DFT results

gas-phase reaction V(OMe)4 → VH(OMe)3 + HCHO / transition-state theory on PBE0-D3(BJ) (remark: not checked against measurements; the saddle lies below the separated products) / log10 of the high-pressure rate constant in s⁻¹ (200 °C) -11.9 / log10 of the high-pressure rate constant in s⁻¹ (300 °C) -7.4 / log10 of the high-pressure rate constant in s⁻¹ (400 °C) -4.2
gas-phase reaction Ta(NtBu)(NEt2)3 → Ta(NtBu)(NHEt)(NEt2)2 + C2H4 / transition-state theory on r2SCAN-D4//PBE0-D3(BJ) (remark: not checked against measurements) / log10 of the high-pressure rate constant in s⁻¹ (200 °C) -16.6 / log10 of the high-pressure rate constant in s⁻¹ (300 °C) -11.3 / log10 of the high-pressure rate constant in s⁻¹ (400 °C) -7.6
gas-phase reaction SnCl3(OEt) → SnHCl3 + MeCHO / transition-state theory on ωB97M(2)//PBE0-D3(BJ) (remark: not checked against measurements) / log10 of the high-pressure rate constant in s⁻¹ (200 °C) -10.3 / log10 of the high-pressure rate constant in s⁻¹ (300 °C) -6.2 / log10 of the high-pressure rate constant in s⁻¹ (400 °C) -3.2
gas-phase reaction Mo(OtBu)4 → Mo(OH)(OtBu)3 + Me2C=CH2 / transition-state theory on ωB97M-V (remark: not checked against measurements; the functionals disagree widely; a ground state's spin is unsure; the program warned about an electronic state; the products need a change of spin) / log10 of the high-pressure rate constant in s⁻¹ (200 °C) -12.1 / log10 of the high-pressure rate constant in s⁻¹ (300 °C) -7.6 / log10 of the high-pressure rate constant in s⁻¹ (400 °C) -4.4
the gas-phase reaction WO2HF → WO2 + HF / transition-state theory on ωB97M-V//PBE0-D3(BJ) (remark: not checked against measurements; the saddle lies below the separated products; spin-contaminated; the program warned about an electronic state) / log10 of the high-pressure rate constant in s⁻¹ (200 °C) -24.2 / log10 of the high-pressure rate constant in s⁻¹ (300 °C) -17.1 / log10 of the high-pressure rate constant in s⁻¹ (400 °C) -12.0
gas-phase reaction TiH(OtBu)3 → Ti(OtBu)2 + tBuOH / transition-state theory on CCSD(T)//PBE0-D3(BJ) (remark: not checked against measurements; the saddle lies below the separated products; the products need a change of spin) / log10 of the high-pressure rate constant in s⁻¹ (200 °C) -12.0 / log10 of the high-pressure rate constant in s⁻¹ (300 °C) -7.4 / log10 of the high-pressure rate constant in s⁻¹ (400 °C) -4.1
gas-phase reaction SiCl3(NEt2) → SiHCl3 + EtN=CHMe / transition-state theory on ωB97M(2)//PBE0-D3(BJ) (remark: not checked against measurements) / log10 of the high-pressure rate constant in s⁻¹ (200 °C) -19.3 / log10 of the high-pressure rate constant in s⁻¹ (300 °C) -13.6 / log10 of the high-pressure rate constant in s⁻¹ (400 °C) -9.6
gas-phase reaction AlCl2(NMe2) → AlHCl2 + MeN=CH2 / transition-state theory on ωB97M(2)//PBE0-D3(BJ) (remark: not checked against measurements; the saddle lies below the separated products) / log10 of the high-pressure rate constant in s⁻¹ (200 °C) -5.5 / log10 of the high-pressure rate constant in s⁻¹ (300 °C) -2.2 / log10 of the high-pressure rate constant in s⁻¹ (400 °C) 0.2
the gas-phase reaction Mo(O)HCl2 → MoOCl + HCl / transition-state theory on PBE0-D3(BJ) (remark: not checked against measurements; the saddle lies below the separated products; the products need a change of spin) / log10 of the high-pressure rate constant in s⁻¹ (200 °C) -11.1 / log10 of the high-pressure rate constant in s⁻¹ (300 °C) -6.7 / log10 of the high-pressure rate constant in s⁻¹ (400 °C) -3.7
gas-phase reaction PH2(OtBu) → PH + tBuOH / transition-state theory on PBE0-D3(BJ) (remark: not checked against measurements; the products need a change of spin) / log10 of the high-pressure rate constant in s⁻¹ (200 °C) -14.4 / log10 of the high-pressure rate constant in s⁻¹ (300 °C) -9.4 / log10 of the high-pressure rate constant in s⁻¹ (400 °C) -6.0
gas-phase reaction Pb(OMe)2 → PbH(OMe) + HCHO / transition-state theory on CCSD(T)//ωB97M-V (remark: not checked against measurements; the saddle lies below the separated products) / log10 of the high-pressure rate constant in s⁻¹ (200 °C) -1.4 / log10 of the high-pressure rate constant in s⁻¹ (300 °C) 1.2 / log10 of the high-pressure rate constant in s⁻¹ (400 °C) 3.0
gas-phase reaction BMe2(NMe2) → BHMe2 + MeN=CH2 / transition-state theory on CCSD(T)//PBE0-D3(BJ) (remark: not checked against measurements) / log10 of the high-pressure rate constant in s⁻¹ (200 °C) -14.5 / log10 of the high-pressure rate constant in s⁻¹ (300 °C) -9.6 / log10 of the high-pressure rate constant in s⁻¹ (400 °C) -6.2
gas-phase reaction Mo(NtBu)2(StBu)2 → Mo(NtBu)2(SH)(StBu) + Me2C=CH2 / transition-state theory on ωB97M(2)//ωB97M-V (remark: not checked against measurements) / log10 of the high-pressure rate constant in s⁻¹ (200 °C) -9.8 / log10 of the high-pressure rate constant in s⁻¹ (300 °C) -5.6 / log10 of the high-pressure rate constant in s⁻¹ (400 °C) -2.6
gas-phase reaction GaMe2(nPr) → GaHMe2 + propene / transition-state theory on r2SCAN-D4//PBE0-D3(BJ) (remark: not checked against measurements) / log10 of the high-pressure rate constant in s⁻¹ (200 °C) -1.1 / log10 of the high-pressure rate constant in s⁻¹ (300 °C) 1.4 / log10 of the high-pressure rate constant in s⁻¹ (400 °C) 3.1
gas-phase reaction La(NMe2)3 → LaH(NMe2)2 + MeN=CH2 / transition-state theory on PBE0-D3(BJ) (remark: not checked against measurements; the saddle lies below the separated products) / log10 of the high-pressure rate constant in s⁻¹ (200 °C) -2.7 / log10 of the high-pressure rate constant in s⁻¹ (300 °C) 1.2 / log10 of the high-pressure rate constant in s⁻¹ (400 °C) 3.9
the gas-phase reaction Mo(NtBu)2(NMe2)2 → Mo(NtBu)2H(NMe2) + MeN=CH2 / transition-state theory on ωB97M-V//PBE0-D3(BJ) (remark: not checked against measurements) / log10 of the high-pressure rate constant in s⁻¹ (200 °C) -7.9 / log10 of the high-pressure rate constant in s⁻¹ (300 °C) -4.3 / log10 of the high-pressure rate constant in s⁻¹ (400 °C) -1.7
gas-phase reaction SiMe3(NEtMe) → SiHMe3 + MeN=CHMe / transition-state theory on PBE0-D3(BJ) (remark: not checked against measurements) / log10 of the high-pressure rate constant in s⁻¹ (200 °C) -21.8 / log10 of the high-pressure rate constant in s⁻¹ (300 °C) -15.7 / log10 of the high-pressure rate constant in s⁻¹ (400 °C) -11.4
gas-phase reaction Li(OtBu) → Li(OH) + Me2C=CH2 / transition-state theory on CCSD(T)//PBE0-D3(BJ) (remark: not checked against measurements) / log10 of the high-pressure rate constant in s⁻¹ (200 °C) -13.5 / log10 of the high-pressure rate constant in s⁻¹ (300 °C) -8.7 / log10 of the high-pressure rate constant in s⁻¹ (400 °C) -5.3
the gas-phase reaction SeH(OEt) → Se + EtOH / transition-state theory on ωB97M-V//PBE0-D3(BJ) (remark: not checked against measurements; the products need a change of spin) / log10 of the high-pressure rate constant in s⁻¹ (200 °C) -5.9 / log10 of the high-pressure rate constant in s⁻¹ (300 °C) -2.6 / log10 of the high-pressure rate constant in s⁻¹ (400 °C) -0.2
gas-phase reaction Hf(NiPr2)4 → HfH(NiPr2)3 + iPrN=CMe2 / transition-state theory on ωB97M-V (remark: not checked against measurements) / log10 of the high-pressure rate constant in s⁻¹ (200 °C) -5.3 / log10 of the high-pressure rate constant in s⁻¹ (300 °C) -2.1 / log10 of the high-pressure rate constant in s⁻¹ (400 °C) 0.1
gas-phase reaction PH2Et → PH3 + C2H4 / transition-state theory on CCSD(T)//PBE0-D3(BJ) (remark: not checked against measurements) / log10 of the high-pressure rate constant in s⁻¹ (200 °C) -18.9 / log10 of the high-pressure rate constant in s⁻¹ (300 °C) -13.2 / log10 of the high-pressure rate constant in s⁻¹ (400 °C) -9.2
gas-phase reaction AsH2(OMe) → AsH3 + HCHO / transition-state theory on ωB97M(2)//PBE0-D3(BJ) (remark: not checked against measurements) / log10 of the high-pressure rate constant in s⁻¹ (200 °C) -19.9 / log10 of the high-pressure rate constant in s⁻¹ (300 °C) -14.1 / log10 of the high-pressure rate constant in s⁻¹ (400 °C) -10.1
gas-phase reaction Mo(NtBu)2(OiPr)2 → Mo(NtBu)2(OH)(OiPr) + propene / transition-state theory on ωB97M(2)//PBE0-D3(BJ) (remark: not checked against measurements) / log10 of the high-pressure rate constant in s⁻¹ (200 °C) -13.3 / log10 of the high-pressure rate constant in s⁻¹ (300 °C) -8.6 / log10 of the high-pressure rate constant in s⁻¹ (400 °C) -5.2
gas-phase reaction AsH2(NiPr2) → AsH2(NHiPr) + propene / transition-state theory on CCSD(T)//PBE0-D3(BJ) (remark: not checked against measurements) / log10 of the high-pressure rate constant in s⁻¹ (200 °C) -16.1 / log10 of the high-pressure rate constant in s⁻¹ (300 °C) -11.0 / log10 of the high-pressure rate constant in s⁻¹ (400 °C) -7.3
gas-phase reaction SeH(tBu) → SeH2 + Me2C=CH2 / transition-state theory on PBE0-D3(BJ) (remark: not checked against measurements) / log10 of the high-pressure rate constant in s⁻¹ (200 °C) -9.0 / log10 of the high-pressure rate constant in s⁻¹ (300 °C) -5.0 / log10 of the high-pressure rate constant in s⁻¹ (400 °C) -2.1
gas-phase reaction WHF3 → WF2 + HF / transition-state theory on ωB97M-V//PBE0-D3(BJ) (remark: not checked against measurements) / log10 of the high-pressure rate constant in s⁻¹ (200 °C) -17.5 / log10 of the high-pressure rate constant in s⁻¹ (300 °C) -12.1 / log10 of the high-pressure rate constant in s⁻¹ (400 °C) -8.3
gas-phase reaction TeH(NEt2) → Te + HNEt2 / transition-state theory on ωB97M(2)//PBE0-D3(BJ) (remark: not checked against measurements; the products need a change of spin) / log10 of the high-pressure rate constant in s⁻¹ (200 °C) -1.8 / log10 of the high-pressure rate constant in s⁻¹ (300 °C) 0.8 / log10 of the high-pressure rate constant in s⁻¹ (400 °C) 2.6
gas-phase reaction Sn(NEtMe)2 → Sn(NHMe)(NEtMe) + C2H4 / transition-state theory on CCSD(T)//PBE0-D3(BJ) (remark: not checked against measurements) / log10 of the high-pressure rate constant in s⁻¹ (200 °C) -15.8 / log10 of the high-pressure rate constant in s⁻¹ (300 °C) -10.6 / log10 of the high-pressure rate constant in s⁻¹ (400 °C) -7.0
gas-phase reaction Ta(NEtMe)5 → TaH(NEtMe)4 + MeN=CHMe / transition-state theory on ωB97M-V//PBE0-D3(BJ) (remark: not checked against measurements) / log10 of the high-pressure rate constant in s⁻¹ (200 °C) -4.3 / log10 of the high-pressure rate constant in s⁻¹ (300 °C) -1.2 / log10 of the high-pressure rate constant in s⁻¹ (400 °C) 1.0
gas-phase reaction AlMe2(OEt) → AlHMe2 + MeCHO / transition-state theory on ωB97M(2)//PBE0-D3(BJ) (remark: not checked against measurements; the saddle lies below the separated products) / log10 of the high-pressure rate constant in s⁻¹ (200 °C) -4.9 / log10 of the high-pressure rate constant in s⁻¹ (300 °C) -1.7 / log10 of the high-pressure rate constant in s⁻¹ (400 °C) 0.5
the gas-phase reaction SiCl3(NMe2) → SiHCl3 + MeN=CH2 / transition-state theory on ωB97M-V//PBE0-D3(BJ) (remark: not checked against measurements) / log10 of the high-pressure rate constant in s⁻¹ (200 °C) -22.4 / log10 of the high-pressure rate constant in s⁻¹ (300 °C) -16.2 / log10 of the high-pressure rate constant in s⁻¹ (400 °C) -11.8
gas-phase reaction SeH(OEt) → SeH(OH) + C2H4 / transition-state theory on ωB97M-V//PBE0-D3(BJ) (remark: not checked against measurements) / log10 of the high-pressure rate constant in s⁻¹ (200 °C) -14.2 / log10 of the high-pressure rate constant in s⁻¹ (300 °C) -9.3 / log10 of the high-pressure rate constant in s⁻¹ (400 °C) -5.8